Computed values

formula  symmetry  theory  surface formation energy [J/m²]
MgN₄Ti₃(1 0 0) surface  Pm3̄m  r2SCAN  1.37